DFT results

Ti4NiAg (P4/mmm), +2% biaxial strain in the (110) plane
functional: DFT (PBEsol)
volume: 15.6 Å^3/atom

As1 N3 Zn2 (Cmc21)
functional: r2SCAN meta-GGA
volume: 11.5 Å^3/atom

ilmenite-type CuVO3 (R-3), +3% uniaxial strain parallel to [0001]
functional: MACE-MPA-0 (machine-learned potential)
volume: 10.7 Å^3/atom

Mo2 Se8 Zr1 (P-3m1)
functional: GFN1-xTB (tight binding)
volume: 27.6 Å^3/atom

Cu2 Hg1 S4 Ti1 (I-42m), +0.75% uniaxial strain parallel to [100]
functional: HSE06 hybrid DFT
volume: 20.4 Å^3/atom

O8 Sb1 Ti3 Zn2 (R-3m), under biaxial strain of -1% in the (10-10) plane
functional: MACE-MPA-0 (machine-learned potential)
volume: 11.9 Å^3/atom

Al1 Ba2 Pt1 (R3m)
functional: rev-vdW-DF2
volume: 37.6 Å^3/atom

ordered Zr0.5Ti0.5Se1.5Te0.5 (Cm), pressure: 4.5 GPa
functional: r2SCAN+rVV10
volume: 22.9 Å^3/atom